Computed values

With r2SCAN+rVV10, we obtain for AsH3 on a fluorinated bixbyite In2O3(111) slab with 3.4 F in bridging sites per nm² (coverage 0.56 per nm², intact) a net Bader charge on the adsorbate of 0.16 e and a vacuum level shift on adsorption of -0.38 eV.
With rev-vdW-DF2, we obtain for O-precovered Rh(111) (11.9 O per nm²) with adsorbed OOH (1.01 nm² cell) (remark: the layer rearranges into a higher form than its reference, and a lower one may exist; an adsorbed state may be short-lived) a net Bader charge on the adsorbate of -0.34 e, a work function change on adsorption of -0.69 eV and a highest harmonic wavenumber of the adsorbate of 3565 cm-1.
With rev-vdW-DF2, we obtain for SiF4 adsorbed on Si-terminated TaSi2(10-12) precovered with 3.9 Cl per nm² (1.53 nm² cell) a net Bader charge on the adsorbate of -0.05 e, a work function change on adsorption of -0.02 eV and a highest harmonic wavenumber of the adsorbate of 981 cm-1.
Calculations on N2H4 adsorbed on hydroxylated wurtzite ZnO(0001), with 5.6 bridging OH per nm² (coverage 0.92 per nm², intact) with r2SCAN+rVV10 (remark: the slab has an unscreened polarization field; a bond of the surface opens) yield a net Bader charge on the adsorbate of 0.12 e and a vacuum level shift on adsorption of 0.25 eV.
Calculations on SiHCl2 adsorbed on Ru/Si-terminated CsCl-type RuSi(110) precovered with 6.2 CO per nm² (0.97 nm² cell) with rev-vdW-DF2 yield a net Bader charge on the adsorbate of 0.00 e, a work function change on adsorption of 0.08 eV and a highest harmonic wavenumber of the adsorbate of 1487 cm-1.
Calculations on Cl adatom on Al-precovered (17.2 per nm²), Al-terminated Al3Ta(110) (1.4 nm² cell) with rev-vdW-DF2 yield a net Bader charge on the adsorbate of -0.89 e, a work function change on adsorption of 0.00 eV and a highest harmonic wavenumber of the adsorbate of 224 cm-1.
Calculations on the NbCl5 adsorbate on the Si termination of NbSi2(10-12) with an existing N(CH3)2 adlayer (3.3 N(CH3)2 nm⁻²) (1.53 nm² cell) with rev-vdW-DF2 (remark: the layer rearranges into a higher form than its reference, and a lower one may exist; the search may have missed a lower arrangement of the layer) yield a net Bader charge on the adsorbate of -1.48 e, a work function change on adsorption of 0.75 eV and a highest harmonic wavenumber of the adsorbate of 319 cm-1.
With rev-vdW-DF2, we obtain for Ni(CH2CHCH2)(CH2CHCH) on Al-terminated NiAl(100) a net Bader charge on the adsorbate of -3.91 e, a work function change on adsorption (one adsorbate per 1.0 nm²) of -0.18 eV and a highest harmonic wavenumber of the adsorbate of 3024 cm-1.
With r2SCAN+rVV10, we obtain for GaMe3 adsorbed on GaN(0001), with H on three in four of the top Ga atoms (coverage 0.95 per nm², intact) (remark: the slab has an unscreened polarization field; at best metastable, as a reacted form is lower in r2SCAN+rVV10; a bond of the surface opens) a net Bader charge on the adsorbate of 0.09 e and a vacuum level shift on adsorption of -0.99 eV.
With rev-vdW-DF2, we obtain for SiH4 adsorbed on Si-terminated PtSi(011) (axes b < a < c) carrying 10.1 preadsorbed F per nm² (1.58 nm² cell) (remark: the surface itself rearranges; the layer rearranges into a lower form than its reference; an adsorbed state may be short-lived; it may split as it lands; the layer has a lower arrangement that the search missed; may include a further rebuilding of the surface) a net Bader charge on the adsorbate of 0.02 e, a work function change on adsorption of 0.02 eV and a highest harmonic wavenumber of the adsorbate of 2191 cm-1.
Calculations on Ti(N(CH3)2)3Cp adsorbed on Si-terminated C54-TiSi2(111) precovered with 17.6 Ti per nm² (1.82 nm² cell) with rev-vdW-DF2 yield a net Bader charge on the adsorbate of -2.31 e, a work function change on adsorption of -0.42 eV and a highest harmonic wavenumber of the adsorbate of 3106 cm-1.
Calculations on SiH2CH3 on Si-terminated tetragonal WSi2(112) in the presence of preadsorbed chlorine (8.0 × 10¹⁴ atoms/cm²) (1.24 nm² cell) with rev-vdW-DF2 (remark: the surface itself rearranges; the layer rearranges into a higher form than its reference, and a lower one may exist; the layer has a lower arrangement that the search missed; may include a further rebuilding of the surface) yield a net Bader charge on the adsorbate of 0.39 e, a work function change on adsorption of -0.43 eV and a highest harmonic wavenumber of the adsorbate of 3047 cm-1.
Calculations on the SiH3SiH2 adsorbate on the Si termination of Mo3Si(110) with an existing N(CH3)2 adlayer (3.7 N(CH3)2 nm⁻²) (1.35 nm² cell) with rev-vdW-DF2 (remark: the layer rearranges into a higher form than its reference, and a lower one may exist; an adsorbate has partly split; the search may have missed a lower arrangement of the layer) yield a net Bader charge on the adsorbate of -0.53 e, a work function change on adsorption of 0.38 eV and a highest harmonic wavenumber of the adsorbate of 2106 cm-1.
With r2SCAN+rVV10, we obtain for GeH4 adsorption on Ge(100)-2×1 with a single H on each atom of every dimer (coverage 0.78 per nm², intact) a net Bader charge on the adsorbate of -0.01 e and a vacuum level shift on adsorption of -0.02 eV.
Calculations on chd adsorbed on Ru(0001) precovered with 1.9 (Cp) per nm² (1.59 nm² cell, chd: 1,3-cyclohexadiene) with rev-vdW-DF2 yield a net Bader charge on the adsorbate of -0.43 e, a work function change on adsorption of -0.34 eV and a highest harmonic wavenumber of the adsorbate of 3044 cm-1.
With rev-vdW-DF2, we obtain for SiH2CH3* on Co–Si-terminated CoSi(100) with 1.9 preadsorbed Cp groups per nm² (1.56 nm² cell) a net Bader charge on the adsorbate of 0.07 e, a work function change on adsorption of -0.07 eV and a highest harmonic wavenumber of the adsorbate of 3009 cm-1.
With r2SCAN+rVV10, we obtain for InMe3 adsorbed on AlN(0001), with three F for every four top Al atoms (coverage 1.00 per nm², intact) (remark: partly dissociated, with a bond stretched by over 18%; the slab has an unscreened polarization field; at best metastable, as a reacted form is lower in r2SCAN+rVV10; a bond of the surface opens) a net Bader charge on the adsorbate of 0.12 e and a vacuum level shift on adsorption of -1.02 eV.
With rev-vdW-DF2, we obtain for Al(CH3)3F(ads) on Pt(111) (remark: a bond is so stretched that an adsorbate may be little more than its pieces) a net Bader charge on the adsorbate of 1.22 e, a work function change on adsorption (one adsorbate per 1.29 nm²) of -0.54 eV and a highest harmonic wavenumber of the adsorbate of 3028 cm-1.
With r2SCAN+rVV10, we obtain for COS(ads) on bare monoclinic-phase ZrO2(-111) (coverage 0.75 per nm², intact) a net Bader charge on the adsorbate of -0.13 e and a vacuum level shift on adsorption of 0.44 eV.
With rev-vdW-DF2, we obtain for CH3N(CH3)CH2CH2 on Al-terminated Ni2Al3(10-11) a net Bader charge on the adsorbate of -0.87 e, a work function change on adsorption (one adsorbate per 1.21 nm²) of -0.70 eV and a highest harmonic wavenumber of the adsorbate of 3034 cm-1.
Calculations on SiClF adsorbed on Si-terminated ZrSi2(021) (axes c < a < b) with rev-vdW-DF2 yield a net Bader charge on the adsorbate of -0.21 e, a work function change on adsorption (one adsorbate per 0.92 nm²) of 0.27 eV and a highest harmonic wavenumber of the adsorbate of 800 cm-1.
With r2SCAN+rVV10, we obtain for SiMe3Cl adsorbed on bare WC(0001), ending in W (coverage 1.14 per nm², intact) (remark: at best metastable, as a reacted form is lower in r2SCAN+rVV10) a net Bader charge on the adsorbate of -0.06 e and a work function change on adsorption of -1.37 eV.
Calculations on Ni(111) with adsorbed N2 and no other surface species or termination layer (coverage 1.20 per nm², intact) with r2SCAN+rVV10 yield a net Bader charge on the adsorbate of -0.20 e, a work function change on adsorption of -0.05 eV and a magnitude of the adsorbate's Hirshfeld spin moment of 0.03 μB.
Calculations on WF6 on bare (11-20)-oriented 4H-SiC (coverage 0.93 per nm², intact) with r2SCAN+rVV10 (remark: partly dissociated, with a bond stretched by over 18%; the gap nearly closes, so it's sensitive to the cell and method; at best metastable, as a reacted form is lower in r2SCAN+rVV10) yield a net Bader charge on the adsorbate of -0.85 e and a vacuum level shift on adsorption of 0.24 eV.